clean Mo(110), surface Mo atom (bonded to H and 10 Mo, and to O of the adsorbate; 0.1 Å above the adsorbate-free surface's top heavy atom) beside reacted MeOH (split into CH3O (on Mo) and H (on Mo)), coverage 0.89 × 10¹⁴ cm⁻²
functional: r2SCAN+rVV10
remark: other products may be lower
bond length Mo-H: 1.92 Å
shortest bond length Mo-Mo: 2.69 Å
longest bond length Mo-Mo: 3.13 Å
bond length Mo-O (to the adsorbate): 2.21 Å